DFT results

r²SCAN on r²SCAN+rVV10 geometries predicts that a surface Ti atom (bonded to 5 O, and to O of the adsorbate; 0.9 Å below the adsorbate-free surface's top heavy atom; one of 2 alike) beside intact adsorbed Mo(CO)6 on bare TiO2 anatase (101) surface (coverage 0.86 × 10¹⁴ cm⁻²) (remark: less sure, as electrons probably drifted into a level that the hole pulls down) has a Bader charge on core-ionised Ti, counting the hole's positive charge of 2.06 e.